DFT results

- Cu3AgAl3 (P1), P1 ordered phase, 50% dissimilar pairs: HSE06 calculated E_gap 0.00 eV
- C14H10As4 (P-1): rVV10 (remark: without LO-TO splitting) maximum zone-center phonon frequency (no LO-TO splitting) 3110 cm⁻¹
- RuAgCu2 (P2/m), +2.4% biaxial strain in the (001) plane: r²SCAN maximum first-shell Cu–neighbour separation r_max 2.764 angstrom, strain along the (001) plane normal -1.755 %
- Co2PtCu (P4mm): RPA@PBEsol (remark: doubtful: it includes the strain energy of another functional's geometry) ΔE_f -0.02 eV atom⁻¹
- AuSnBi (Fddd): PET-OMat-S (machine-learned potential) volume 25.9 Å³ per atom
- Hf3Ga2 (P4/mbm), lattice parameters set to Hf3Si2 values: r²SCAN bulk modulus 165 GPa
- Co3Ga (Pm-3m), ε_biax = +2% in the (001) plane, all other strains zero: SevenNet-l3i5 (machine-learned potential) strain energy 8.470 meV atom⁻¹, average in-plane stress (tensile positive) 5.613 GPa
- Chevrel-phase NpMo6Se8: r²SCAN net spin moment 0.23 μB/atom